First-principles data

At the PBEsol level, a Si substitutional on Al (Si<sub>Al</sub>) (6-fold site) in θ-Al<sub>2</sub>O<sub>3</sub> (sublattice concentration 1/12) shows an energy of substitution of 4.33 eV.

At the PBEsol level, Cr<sub>2</sub>GaC MAX phase shows a lattice constant a of 2.831 angstrom and a lattice constant c of 12.38 angstrom. Measurements on Cr2GaC (P63/mmc) find a = 2.898, c = 12.651 Å (Cr2AlC type).

According to r2SCAN, Sr2SnBiP2 in P4mm has a computed band gap of 0.00 eV.

At the PBEsol level, As substituting for P in filled skutterudite LaOs4P12 in Im-3 (1 in 24) shows an energy of substitution of 0.58 eV.